Bi<sub>2</sub>GeN (P6<sub>3</sub>/mmc), fixed Sc<sub>2</sub>GeN cell by vdW-DF2 -> calculated E<sub>gap</sub> 0.0 eV
Ir, (110) in-plane biaxial strain of +3% by MS2 -> calculated E<sub>gap</sub> 0.0 eV; vs experiment: unstrained Ir (fcc, Fm-3m): band gap = 0 eV (a metal, no gap)
N<sub>2</sub>Te<sub>3</sub>O (Cc) by HSEsol -> calculated E<sub>gap</sub> 0.0 eV
Lu<sub>2</sub>Os<sub>2</sub>O<sub>7</sub> (Fd-3m) by rSCAN -> calculated E<sub>gap</sub> 0.0 eV
Co<sub>4</sub>Ga (I4/m), (001) in-plane biaxial strain of -1.2% by DFT-HSE06 -> calculated E<sub>gap</sub> 0.0 eV
TiP<sub>2</sub>O<sub>6</sub>F<sub>2</sub> (P-3) by r2SCAN+D3(BJ) -> calculated E<sub>gap</sub> 3.6 eV
Zr<sub>2</sub>Al<sub>3</sub> (Fdd2), (001) in-plane biaxial strain of -3% by HSE12s -> calculated E<sub>gap</sub> 0.0 eV
C10H4Bi2S2 (P21/c) by HSE06+D3(BJ) (remark: doubtful) -> calculated E<sub>gap</sub> 0.4 eV
ScPt<sub>6</sub>Ga (P4/mmm) by DFT-HSE06 -> calculated E<sub>gap</sub> 0.0 eV
Ge<sub>7</sub>Si (Cm) by HSE06@PBE -> calculated E<sub>gap</sub> 0.8 eV
Sr<sub>2</sub>Co<sub>2</sub>In (Immm), ferromagnetic (001) sheets with alternating magnetization by DFT-HSE06 (remark: doubtful: the cell isn't fully relaxed) -> calculated E<sub>gap</sub> 0.0 eV
NaCP (Cm), external pressure of 0.5 GPa by DFT-HSE06 -> calculated E<sub>gap</sub> 2.9 eV